DFT results

When [In(HS)(H2O)5]²⁺(aq) (distorted octahedral, singlet; ligand, in any protonation state: sulfide) is calculated with ωB97M-V/SMD//B3LYP-D4 with no outer waters, the Wiberg bond order from In to HS is 0.88, the lowest Wiberg bond order from In to water is 0.28 and the highest Wiberg bond order from In to water is 0.29.